HSE06 on r2SCAN geometries gives an O atom (neighbours Ga at 1.84 Å (which has 4 O), Zn at 2.06 Å (4 O), In at 2.25 Å (6 O); 2.88 Å from the defect) at interstitial H (charge 0; as H on metal; nearest metals Zn at 1.6 Å, Ga at 2.6 Å, Zn at 3.2 Å, Ga at 3.4 Å and In at 3.4 Å) in non-crystalline In–Ga–Zn oxide with [In]:[Ga]:[Zn] = 1:2:1 (remark: a learned potential made the glass; the structure isn't a minimum in HSE06; this form is never the stable one in HSE06) a s-like net spin within the atom's PAW radius of 0.004 electrons and a p-orbital spin population in the atom's PAW sphere of 0.072 electrons.

HSE06 on r2SCAN geometries gives crystalline InGaZnO₄ (R3m) at a substitutional Sn doping level of 1.4×10²¹/cm³ (In-site fraction 11.1%) (Ga and Zn on separate crystal planes, periodically arranged neutral dopants, cell fixed to the undoped r2SCAN one, spin-orbit interaction omitted) (remark: not checked against measurements) a band velocity renormalization v/v_undoped at the Fermi surface (corrected for Brillouin-zone folding) of 1.02, a band-unfolding weight on the Fermi surface of 97 %, a fraction of the band's weight on tin at the Fermi surface of 5.1 % and a contribution of the replaced host atom to the band at the Fermi surface before doping of 2.9 %.